YLuO3 in P3m1 by r²SCAN -> a-axis length 3.619 Å, lattice parameter c 5.801 Å, ρ 7.870 g/cc, mean nearest-neighbour distance 2.245 Å, mean nearest-neighbour (NN) distance of lutetium for a coordination number of 4 2.182 Å
Lu2Si4TaNbO16 in P-4m2, no. 115 by GGA-PBE -> ρ 6.279 g/cc, mean nearest-neighbour distance 1.720 Å, a-axis length 6.634 Å, lattice parameter c 5.962 Å, mean nearest-neighbour (NN) distance of niobium for a coordination number of 8 2.141 Å, mean nearest-neighbour (NN) distance of tantalum for a coordination number of 8 2.136 Å
Ca2OsH6 in Fm-3m, no. 225, (111) slab, 8.3 Å slab by GGA-PBEsol -> γ_surf 0.6 J/m^2
CsTlIBr2 in P4/mmm, no. 123 by MACE-MPA-0 (machine-learned potential) -> enthalpy of formation -1.2 eV per atom